{"compound": "Si(001)-2×1 surface terminated by a top layer of Ge, otherwise free of adsorbates", "system": "reaction CH2* → CH* + H* (decomposition of an adsorbed fragment; the group's H moves to a surface Ge atom that is three or more bonds from its site) bridging neighbouring atoms of two dimers in one row (Ge and Ge), in-plane supercell area of 2.36 nm²", "method": "transition-state theory on r2SCAN+rVV10", "remark": "this method missed its lab check on barriers; a state with two lone dangling bonds may have a lower, spin-polarized form; the surface rearranged as it relaxed", "common logarithm of the barrier-crossing rate coefficient in s⁻¹ at 400 °C": -4.3, "common logarithm of the barrier-crossing rate coefficient in s⁻¹ at 600 °C": -0.2, "common logarithm of the barrier-crossing rate coefficient in s⁻¹ at 800 °C": 2.4, "common logarithm of the barrier-crossing rate coefficient in s⁻¹ at 1000 °C": 4.2}
{"compound": "(101)-oriented alpha-cristobalite SiO₂ with a silanol number of 4.9 OH/nm2 (all single silanols)", "system": "reaction O-Zr(NEtMe)3* → O-ZrH(NEtMe)2* + MeN=CHMe (β-hydride elimination; following O-H* + Zr(NEtMe)4 → O-Zr(NEtMe)3* + HNEtMe; the grafted Zr is bonded to one O and one OH of the surface), in-plane supercell area of 1.63 nm²", "method": "transition-state theory on rev-vdW-DF2//r2SCAN+rVV10", "remark": "not checked against measurements; the products lie above the transition state", "common logarithm of the barrier-crossing rate coefficient in s⁻¹ at 100 °C": -5.9, "common logarithm of the barrier-crossing rate coefficient in s⁻¹ at 200 °C": -2.0, "common logarithm of the barrier-crossing rate coefficient in s⁻¹ at 300 °C": 0.6, "common logarithm of the barrier-crossing rate coefficient in s⁻¹ at 400 °C": 2.4}
{"compound": "clean Si(001)-(2×1) under +1.5% biaxial strain", "system": "reaction C (second layer) + Si (top layer) → C (top layer) + Si (second layer) (direct exchange between the top two layers; the two bonded atoms swap places directly, with no adatom or vacancy to help), A = 2.44 nm² per surface cell", "method": "transition-state theory on rev-vdW-DF2//r2SCAN+rVV10", "remark": "not checked against measurements; the reference surface relaxed to a lower form", "base-10 logarithm of the barrier-crossing rate constant in s⁻¹ at 400 °C": 1.7, "base-10 logarithm of the barrier-crossing rate constant in s⁻¹ at 600 °C": 4.4, "base-10 logarithm of the barrier-crossing rate constant in s⁻¹ at 800 °C": 6.1, "base-10 logarithm of the barrier-crossing rate constant in s⁻¹ at 1000 °C": 7.2}
{"compound": "β-Si₃N₄(0001) at 6.0 Si-H/nm² plus 6.0 NH/nm²", "system": "etch step (*N)2(*NH)SiH + HF(g) + NH3(g) → (*N)2SiHF···*NH2 + NH3(g) (HF adding across the Si-N back bond (to *NH), with NH3 as the proton's relay), simulation cell of 1.50 nm²", "method": "transition-state theory on RPBE//r2SCAN+rVV10", "remark": "r2SCAN+rVV10 missed its lab check on barriers", "log₁₀ of the surface reaction rate constant k (s⁻¹) from the adsorbed state at 25 °C": -14.8, "log₁₀ of the surface reaction rate constant k (s⁻¹) from the adsorbed state at 250 °C": -3.7, "log₁₀ of the surface reaction rate constant k (s⁻¹) from the adsorbed state at 600 °C": 2.2}
{"compound": "YF₃(010) slab", "system": "ligand transfer F* + Sn(acac)2 → acac* + SnF(acac), which hands acac to a top Y atom (originally bonded to 8 F), surface area of 1.66 nm² per cell", "method": "transition-state theory on HSE06-D3(BJ)//r2SCAN+rVV10", "remark": "r2SCAN+rVV10 missed its lab check on barriers; a lower path may exist; the products lie above the transition state", "log10 of the unimolecular rate constant in s⁻¹ at 150 °C, intermediate to transition state": 7.5, "log10 of the unimolecular rate constant in s⁻¹ at 250 °C, intermediate to transition state": 8.4, "log10 of the unimolecular rate constant in s⁻¹ at 350 °C, intermediate to transition state": 9.1}
{"compound": "2×1-reconstructed Si(001) with rebonded SB steps, otherwise H-terminated", "system": "reaction GeCl4(g) → GeCl3* + Cl* (dissociative adsorption) at the two atoms of the upper terrace's last dimer (bare Si and bare Si), A = 4.73 nm² per surface cell", "method": "transition-state theory on rev-vdW-DF2//r2SCAN+rVV10", "remark": "r2SCAN+rVV10 missed its lab check on barriers", "log10 k (s⁻¹) for barrier crossing from the adsorbed state, 800 °C": 11.6, "log10 k (s⁻¹) for barrier crossing from the adsorbed state, 1000 °C": 11.7}
{"compound": "hydroxylated anatase TiO2(001), with 4.7 terminal OH per nm²", "system": "reaction O-H* + O-Ti(OEt)3* → (O)2Ti(OEt)2* + EtOH (later ligand exchange; following O-H* + Ti(OEt)4 → O-Ti(OEt)3* + EtOH; the grafted Ti is bonded to one O and one OH of the surface), 1.28 nm² cell", "method": "transition-state theory on ωB97M-V//r2SCAN+rVV10", "remark": "r2SCAN+rVV10 missed its lab check on barriers; a higher saddle may lie on the way; a lower path may exist; the products lie above the transition state", "base-10 logarithm of the barrier-crossing rate constant in s⁻¹ at 100 °C": 2.4, "base-10 logarithm of the barrier-crossing rate constant in s⁻¹ at 200 °C": 4.8, "base-10 logarithm of the barrier-crossing rate constant in s⁻¹ at 300 °C": 6.4, "base-10 logarithm of the barrier-crossing rate constant in s⁻¹ at 400 °C": 7.5}
{"compound": "otherwise adsorbate-free AlN(10-10) surface", "system": "reaction H* + H* → H2(g) (recombinative desorption) at two top atoms that face each other across a trough (Al-H and N-H), A = 1.23 nm² per surface cell", "method": "transition-state theory on rev-vdW-DF2//r2SCAN+rVV10", "remark": "r2SCAN+rVV10 missed its lab check on barriers; the products lie above the transition state", "base-10 logarithm of the barrier-crossing rate constant in s⁻¹ at 1100 °C": 9.3, "base-10 logarithm of the barrier-crossing rate constant in s⁻¹ at 1350 °C": 9.9, "base-10 logarithm of the barrier-crossing rate constant in s⁻¹ at 1600 °C": 10.3}
{"compound": "otherwise clean InAs(110)", "system": "reaction Ga(C2H5)2* → GaC2H5* + H* + C2H4(g) (β-hydride elimination; the group's β H atom goes to a surface In atom that is bonded to its site) at two bonded surface atoms (In-H and As-Ga(C2H5)2), 1.57 nm² cell", "method": "transition-state theory on RPBE//r2SCAN+rVV10", "remark": "not checked against measurements", "base-10 logarithm of the barrier-crossing rate constant in s⁻¹ at 400 °C": 1.3, "base-10 logarithm of the barrier-crossing rate constant in s⁻¹ at 550 °C": 3.4, "base-10 logarithm of the barrier-crossing rate constant in s⁻¹ at 700 °C": 4.8}
{"compound": "bare (0001) surface of α-Al₂O₃", "system": "ligand transfer O* + TiF4 → O-TiF3* + F*, which hands F to a top Al atom (originally bonded to 3 O), surface area of 1.37 nm² per cell", "method": "transition-state theory on HSE06-D3(BJ)//r2SCAN+rVV10", "remark": "not checked against measurements; a higher saddle may lie on the way", "log10 k (k in s⁻¹) at 150 °C, starting from the adsorbed state": 11.8, "log10 k (k in s⁻¹) at 250 °C, starting from the adsorbed state": 12.0, "log10 k (k in s⁻¹) at 350 °C, starting from the adsorbed state": 12.2}
{"compound": "2×1-reconstructed Ge(001), otherwise H-terminated", "system": "reaction P(SiH3)3(g) → P(SiH3)2* + SiH3* (dissociative adsorption) at the two atoms of one dimer (bare Ge and bare Ge), A = 2.56 nm² per surface cell", "method": "transition-state theory on r2SCAN+rVV10", "remark": "this method missed its lab check on barriers", "log10 k (s⁻¹) for barrier crossing from the adsorbed state, 300 °C": 8.1, "log10 k (s⁻¹) for barrier crossing from the adsorbed state, 400 °C": 8.7, "log10 k (s⁻¹) for barrier crossing from the adsorbed state, 500 °C": 9.2}
{"compound": "monolayer MoS2, with one top S in 16 missing", "system": "reaction TiCl4 → TiCl3* + Cl* (dissociative adsorption), A = 1.40 nm² per surface cell", "method": "transition-state theory on r2SCAN+rVV10", "remark": "this method missed its lab check on barriers; a spin crossing wasn't calculated; the saddle may be that of another motion", "log10 k (s⁻¹) for barrier crossing from the adsorbed state, 300 °C": 3.9, "log10 k (s⁻¹) for barrier crossing from the adsorbed state, 400 °C": 5.0}
{"compound": "hydroxylated (010) surface of β-Ga₂O₃ with terminal and bridging OH densities of 5.8 and 5.8 nm⁻², respectively", "system": "reaction O-InMe(dmp)* + H2O → O-In(OH)(dmp)* + CH4 (co-reactant's ligand exchange; following O-H* + InMe2(dmp) → O-InMe(dmp)* + CH4; the grafted In is bonded to two OH of the surface; dmp = 3-dimethylaminopropyl), A = 1.37 nm² per surface cell", "method": "transition-state theory on HSE06-D3(BJ)//r2SCAN+rVV10", "remark": "r2SCAN+rVV10 missed its lab check on barriers; a higher saddle may lie on the way; the barrier may be largely the molecule's release from another site", "log10 k (s⁻¹) for barrier crossing from the adsorbed state, 300 °C": 0.2, "log10 k (s⁻¹) for barrier crossing from the adsorbed state, 400 °C": 1.9}
{"compound": "BaF₂(111) slab", "system": "ligand transfer F* + AlCl(CH3)2 → CH3* + AlFCl(CH3), which hands CH3 to a top Ba atom (originally bonded to 7 F), surface area of 1.48 nm² per cell", "method": "transition-state theory on HSE06-D3(BJ)//r2SCAN+rVV10", "remark": "r2SCAN+rVV10 missed its lab check on barriers; a higher saddle may lie on the way; a lower path may exist; the products lie above the transition state", "log10 k (k in s⁻¹) at 150 °C, starting from the adsorbed state": -20.5, "log10 k (k in s⁻¹) at 250 °C, starting from the adsorbed state": -14.1, "log10 k (k in s⁻¹) at 350 °C, starting from the adsorbed state": -9.7}
{"compound": "hydroxylated monoclinic HfO2(-111), with 2.3 terminal OH, 2.3 bridging OH and 2.3 H2O per nm²", "system": "reaction O-H* + AlMe2(OiPr) → O-AlMe(OiPr)* + CH4 (first ligand exchange), 1.31 nm² cell", "method": "transition-state theory on rev-vdW-DF2//r2SCAN+rVV10", "remark": "r2SCAN+rVV10 missed its lab check on barriers; other bonds change too", "log10 k (s⁻¹) for barrier crossing from the adsorbed state, 100 °C": 5.5, "log10 k (s⁻¹) for barrier crossing from the adsorbed state, 200 °C": 7.0, "log10 k (s⁻¹) for barrier crossing from the adsorbed state, 300 °C": 8.0, "log10 k (s⁻¹) for barrier crossing from the adsorbed state, 400 °C": 8.6}
{"compound": "fluorinated bixbyite In2O3(111), with 3.4 F per nm²", "system": "ligand transfer F* + AlH(CH3)2 → H* + AlF(CH3)2, which hands H to a top In atom (originally bonded to 3 O and 3 F), 1.78 nm² cell", "method": "transition-state theory on RPBE//r2SCAN+rVV10", "remark": "r2SCAN+rVV10 missed its lab check on barriers; a higher saddle may lie on the way; a lower path may exist; the barrier may be largely the molecule's release from another site; the reagent may bind far more strongly at the surface's O", "log10 k (k in s⁻¹) at 150 °C, starting from the adsorbed state": 1.7, "log10 k (k in s⁻¹) at 250 °C, starting from the adsorbed state": 4.0, "log10 k (k in s⁻¹) at 350 °C, starting from the adsorbed state": 5.5}
{"compound": "otherwise adsorbate-free InP(110) surface", "system": "reaction SH* → S* + H* (decomposition of an adsorbed fragment; the group's H moves to a surface P atom that is three or more bonds from its site, and its S atom bonds to a surface In atom that is two bonds from its site) at two bonded surface atoms (In-SH and P-H), A = 1.47 nm² per surface cell", "method": "transition-state theory on rev-vdW-DF2//r2SCAN+rVV10", "remark": "r2SCAN+rVV10 missed its lab check on barriers", "log10 k (s⁻¹) for barrier crossing from the initial state of the path, 400 °C": 8.5, "log10 k (s⁻¹) for barrier crossing from the initial state of the path, 550 °C": 9.1, "log10 k (s⁻¹) for barrier crossing from the initial state of the path, 700 °C": 9.5}
{"compound": "amorphous Si₂N₂O terminated with 1.7 NH₂, 3.4 OH and 3.4 NH groups per nm²", "system": "etch step (*N)(*O)2Si(NH2) + HCl(g) → (*O)2SiCl(NH2) + *NH (HCl breaking the Si-N back bond), at the Si atom initially bonded to two O (1.63, 1.64 Å) and two N (1.71, 1.72 Å), 1.72 Å bond cleaved, 1.18 nm² surface cell", "method": "transition-state theory on RPBE//r2SCAN+rVV10", "remark": "r2SCAN+rVV10 missed its lab check on barriers; a proton is already shared or passed in the adsorbed state; its edge-sharing tetrahedra may be unusually reactive; one patch of a glass that a learned potential made; one site of one small amorphous model; the surface is metastable, as it has a lower form", "log₁₀ of the surface reaction rate constant k (s⁻¹) from the adsorbed state at 25 °C": -11.9, "log₁₀ of the surface reaction rate constant k (s⁻¹) from the adsorbed state at 250 °C": -1.2}
{"compound": "(2×1) oxygen-covered W(110) surface at half-monolayer coverage in threefold sites", "system": "reaction N2H4 → NHNH2* + H* (dissociative adsorption), A = 1.13 nm² per surface cell", "method": "transition-state theory on RPBE//r2SCAN+rVV10", "remark": "r2SCAN+rVV10 missed its lab check on barriers", "log10 k (s⁻¹) for barrier crossing from the adsorbed state, 100 °C": 7.7, "log10 k (s⁻¹) for barrier crossing from the adsorbed state, 200 °C": 8.8, "log10 k (s⁻¹) for barrier crossing from the adsorbed state, 300 °C": 9.6, "log10 k (s⁻¹) for barrier crossing from the adsorbed state, 400 °C": 10.1}
{"compound": "hydroxylated (110) face of rutile SnO₂ with 4.7 terminal OH and 4.7 bridging OH per nm²", "system": "reaction O-SnMe3* + H2O → O-SnMe2(OH)* + CH4 (co-reactant's ligand exchange; following O-H* + SnMe4 → O-SnMe3* + CH4; the grafted Sn is bonded to one O of the surface), A = 1.29 nm² per surface cell", "method": "transition-state theory on rev-vdW-DF2//r2SCAN+rVV10", "remark": "r2SCAN+rVV10 missed its lab check on barriers; other bonds change too; sensitive to the slab's thickness", "log10 k (s⁻¹) for barrier crossing from the adsorbed state, 300 °C": 0.0, "log10 k (s⁻¹) for barrier crossing from the adsorbed state, 400 °C": 1.8}
{"compound": "GaN(10-10) with every surface Ga capped by one NH₂ and every surface N by one H", "system": "reaction NH2* + MeOH → OMe* + NH3 (surface group's replacement), in-plane supercell area of 0.99 nm²", "method": "transition-state theory on r2SCAN+rVV10", "remark": "not checked against measurements", "log10 k for the surface reaction of the adsorbed reactant (k in s⁻¹, 300 °C)": 2.8, "log10 k for the surface reaction of the adsorbed reactant (k in s⁻¹, 400 °C)": 4.1}